Simulation summary

Calculations on the band of the umbrella of CH3 bonded to Si (2 modes per cell) at the reacting site after the step N-H* + SiMe2(NMe2)2 → N-SiMe2(NMe2)* + HNMe2 on β-Si₃N₄(0001) surface terminated with 6.0 NH₂ and 6.0 NH per nm² (1.5 nm² supercell) with r2SCAN+rVV10 (remark: such values missed their lab check in r2SCAN+rVV10; the product may have lower forms) yield a harmonic vibrational frequency of the band's lowest mode of 1258 cm⁻¹ and an ω_harm (highest mode of the band) of 1267 cm⁻¹. Calculations on the band of the umbrella of CH3 bonded to C (3 modes per cell) at the reacting site after the step Si-H* + Hf(NEtMe)4 → Si-Hf(NEtMe)3* + HNEtMe on Si(111), with one H on each top Si atom (1.2 nm² cell) with r2SCAN+rVV10 (remark: the product may have lower forms) yield a harmonic vibrational frequency of the band's lowest mode of 1379 cm⁻¹ and an ω_harm (highest mode of the band) of 1384 cm⁻¹. Calculations on the band of the rock of CH3 bonded to N (mixed with the bend of OH bonded to Si; umbrella of CH3 bonded to Si; the higher in wavenumber of 2 such; 2 modes per cell) at the reacting site after the step O-H* + SiMe3(NMe2) → O-SiMe2(NMe2)* + CH4 on a-SiO₂ surface at a coverage of 4.1 OH/nm² (1.5 nm² supercell) with r2SCAN+rVV10 (remark: such values missed their lab check in r2SCAN+rVV10; one small patch, and a learned potential made the glass; noisy force constants; the product may have lower forms) yield a harmonic vibrational frequency of the band's lowest mode of 1262 cm⁻¹ and an ω_harm (highest mode of the band) of 1285 cm⁻¹.